Calculated properties

hexagonal YSi₂(101̄0) grown on cubic NbC(100) | r2SCAN+rVV10 | work of separation: 1.54 J/m² | shortest distance across: 1.84 Å | contact potential: 0.895 eV
cubic Al(100) grown on hexagonal CaIn₂P₂(0001), fit 3 | r2SCAN+rVV10 | shortest distance across: 2.77 Å | interface dipole: -0.0196 eV
Ti₃Co on top of amorphous SiO₂ | r2SCAN with HSE06 band edges (remark: a learned potential made the glass; doubtful) | hole barrier: 5.57 eV
tetragonal Ba₃In₂O₆(001) grown on orthorhombic PbZrO₃(001) | r2SCAN+rVV10 | work of separation: 2.68 J/m² | shortest distance across: 2.08 Å | interface dipole: -1.02 eV
tetragonal TeO₂(101) grown on tetragonal SnO₂(101), fit 2 | r2SCAN+rVV10 | work of separation: 0.993 J/m² | shortest distance across: 2.01 Å | interface dipole: -1.02 eV
P63/mmc Nb2GaC(0001) on R-3m RbErS2(0001) | r2SCAN+rVV10 | shortest distance across: 3.71 Å | interface dipole: 3.15 eV
C2/m As2Te3(100) on P4mm BaTiO3(100) | r2SCAN+rVV10 with HSE06 band edges | valence offset (film less substrate): 2.05 eV | conduction offset (film less substrate): -0.568 eV
cubic HoN(100) on an orthorhombic AlInN₂(010) [wurtzite (10-10)] substrate | r2SCAN+rVV10 with HSE06 band edges (remark: 4f levels left out) | valence offset (film less substrate): 1.23 eV | conduction offset (film less substrate): -0.452 eV
CuAu(101)/LaAlO₃(101̄0) | r2SCAN+rVV10 with HSE06 band edges | electron barrier: 2.33 eV
P6/mmm TaB2(10-11) on Pnma GeS(100) | r2SCAN+rVV10 (remark: this method failed a lab check: work of separation) | work of separation: 0.884 J/m²
MgAl₂Se₄/In2Se3-tet bilayer | HSE06 with r2SCAN's spin-orbit shift | computed lower sheet's gap: 1.50 eV | computed upper sheet's gap: 2.10 eV
orthorhombic FeP₂(101) contacted by cubic VN(100) | r2SCAN+rVV10 with HSE06 band edges (remark: this method failed a lab check: a barrier's change between two metals on one substrate) | electron barrier: 0.969 eV | hole barrier: 0.646 eV